compound & case & method & remark & net Bader charge of the carbon atom in the ground state [e] & Bader charge of C with the core hole (hole charge included) [e] & adsorbate's uptake of Bader electrons in response to core ionisation (overstates the charge transfer) & range (max − min) of C 1s shifts over like atoms in the initial-state approximation [eV] \\
\hline
bare, unpassivated (100) TiN & C atom (in C5O5W; bonded to O and W; one of 5 alike) of the adsorbed product of the step W(CO)6 → W(CO)5* + CO*, adsorption density 0.86 nm⁻² & r²SCAN on r²SCAN+rVV10 geometries & the program warned about the relaxation's electronic state; the product may have lower forms & 0.64 & -0.06 & 0.88 & 0.35 \\